formula; space group; system; theory; remark; result; lab value
HfSTe; P3m1; sheet, 3 layers; rSCAN; doubtful; workfunction 4.74 eV; -
Au3In; Pmmn; (100) surface, 4.7 Å film; revPBE+D3; -; workfunction 4.33 eV; -
GeTiO3; R-3; -; DFT-PBEsol; -; "volumetric mass density 3.995 g cm⁻³; average nearest-neighbour interatomic distance 1.916 Å; unit cell dimension a 4.980 Å; unit cell dimension c 19.57 Å; average distance d_avg from Ge to the 6 nearest atoms 2.690 Å"; -
HfC; P63/mmc; Al substituting for Hf, 1 in 16; DFT (LDA); -; electronic DOS in a window of about ±0.4 eV centered on the Fermi energy 0.133 states/eV per atom; -
3R-NbS2; R3m; two-dimensional (2D) nanosheet, 2 layers; DFT (LDA); -; workfunction 6.40 eV; -
MoSiC2; P63mc; -; DFT-PBE; -; "elastic stiffness coefficient c33 430.4 GPa; elastic stiffness coefficient c44 77.25 GPa"; -
α-Ti (0001); P63/mmc; 9.2 Å film; PET-OMat-S (machine-learned potential); -; surface energy 1.71 J m⁻²; Ti (P63/mmc): mean surface energy 1.7 J/m²
Janus SnSSe; -; under +0.75% of biaxial strain in the (0001) plane; PBE+D3(BJ); -; "unit cell dimension a 3.782 Å; unit cell dimension c 5.845 Å"; -